Formula & Symmetry & System & Method & Work function [eV] \\
\hline
UNiAs$_{2}$ & P4/nmm & (100) surface plane & r2SCAN & 4.02 \\
Sr2InGe & P21/m & (20-1) surface & r²SCAN+rVV10 & 2.75 \\